Q: What does DFT (PBEsol) give for CaCu2AsP in P3m1?
A: The calculated band gap is 0.00 eV.

Q: What does sX-LDA give for the (001) surface plane of cubic barium disilicide (BaSi2) in P4_332 (11.7 Å slab)?
A: The calculated band gap is 0.00 eV.
Experiment gives bulk BaSi2 (phase not stated) a band gap of 1.3 eV (approximate value).

Task: estimate the hybrid DFT (HSE06) result for the (11-20) surface plane of trigonal Ag2CaS2 in P-3m1 (10.3 Å slab).
Answer: calculated band gap 1.94 eV

Q: What does rVV10 give for a 2D sheet of monoclinic SnTaS4 in C2/m (3-layer stack)?
A: The calculated band gap is 0.00 eV.